Calculated properties

Formula  Space group  System  Method  Remark  DOS within ~0.2 eV of E_F [states/eV per atom]
Sc3RhCo2  P4/mmm  (101) surface, 11.8 Å film  N12  doubtful  0.639
NiCuAl2  R3m, no. 160  (11-20) surface, 5.5 Å thick film  r²SCAN  doubtful  0.606